DFT results

According to HSE06 hybrid DFT, Pt substituting for Fe in D019 Fe3Ga (P63/mmc) (5.56% Pt) has an electronic DOS in a window of about ±0.4 eV centered on the Fermi energy of 0.328 states/eV per atom, a spin polarization ratio near the Fermi energy of -32.70 %, a total spin magnetic moment of the cell of 48.86 μ_B and a largest local magnetic moment (spin contribution) of 3.110 μ_B.